We ran GGA-PBEsol on V2OH2F2 (space group C2/c) and found that its average volume per atom is 10.7 A^3/atom. We ran HSE on the point defect As(P) in monoclinic MgCrP2O7 (space group C2, No. 5) (doped with 25% arsenic) and found that its unit-cell parameter a is 6.704 Å, its length of lattice vector b is 8.388 Å, its cell parameter along the c axis is 4.620 Å, its average nearest-neighbor distance at the 4-coordinate dopant site is 1.679 Å and its volumetric strain based on volume per atom is 2.662 %.